Simulation summary

Formula; Case; Functional; Remark; Reaction energy per molecule (from the uncoated surface and the gas, negative if favourable) [eV]; Reaction energy per area (from the uncoated surface and the gas, negative if favourable) [eV/nm²]
pristine Cu(100); ordered monolayer of the thiol C10H5F17S (R-SH → RS* + ½ H2, R = 1H,1H,2H,2H-perfluorodecyl), molecular coverage 3.16 nm⁻², 1 per periodic cell; rev-vdW-DF2; "not checked against measurements; without the metal adatoms that real thiolates bind"; -2.07; -6.5